{"compound": "Mn5PtAs2", "space_group": "P4mm", "method": "r2SCAN+rVV10", "net magnetization [μB/atom]": 0.4}
{"compound": "P5Pd3Ru", "space_group": "P21/c, #14", "method": "r2SCAN+rVV10", "ρ [g/cm³]": 6.82, "formation energy with respect to competing phases [meV/atom]": 68, "E_coh per atom [eV per atom]": 4.70, "Fermi-level density of states [per eV per atom]": 0.18}
{"compound": "Co2N3NbSr", "space_group": "Cmcm, #63", "method": "DFT-r2SCAN", "ρ [g/cm³]": 5.77, "formation energy with respect to competing phases [meV/atom]": 214, "E_coh per atom [eV per atom]": 5.12, "Fermi-level density of states [per eV per atom]": 0.43}
{"compound": "BiRhO4", "space_group": "I41md", "method": "DFT-r2SCAN", "ρ [g/cm³]": 8.45, "formation energy with respect to competing phases [meV/atom]": 118, "E_coh per atom [eV per atom]": 4.11}